| compound | symmetry | functional | net magnetization [Bohr magnetons per atom] |
|---|---|---|---|
| Mg2NiPd | Fm-3m | r2SCAN meta-GGA | 0.06 |
| Ce8CN3Cl4 | R-3m | r2SCAN meta-GGA | 0.00 |
| CaRhO3 | P21/m | r2SCAN meta-GGA | 0.20 |
| BaPuV₂O₈ | #12 | r2SCAN meta-GGA | 0.33 |
| Sr₂Ni₁₅Cu₂ | #166 | r2SCAN meta-GGA | 0.44 |
| Ta₂NbFe₃ | #123 | r2SCAN meta-GGA | 0.50 |
| K3Pu(PO4)2 | P21/m | r2SCAN meta-GGA | 0.36 |
| C₂₂H₂₂CoN₈O₆S₂ | #2 | r²SCAN+rVV10 | 0.05 |
| CoPtZn₂ | #123 | r2SCAN meta-GGA | 0.00 |
| AgCrP₂S₆ | #13 | r²SCAN+rVV10 | 0.00 |
| Co5Zn2GeB2 | P4/mbm | r2SCAN meta-GGA | 0.00 |
| Ti₄Zn₃Al | #47 | r2SCAN meta-GGA | 0.00 |